{"formula": "ClNZn2", "sg": "P3m1", "case": "biaxially strained by +2% in the (0001) plane, cell otherwise fixed", "xc": "DFT (LDA)", "strain energy [meV per atom]": 8.835, "mean in-plane stress (negative in compression) [GPa]": 4.284}
{"formula": "GeO4Sn", "sg": "I-4m2", "case": "uniaxial [001] strain of +1.2%", "xc": "PET-OMAD-S (machine-learned potential)", "strain energy [meV per atom]": 0.795, "σ_uniaxial (tensile > 0) [GPa]": 1.751}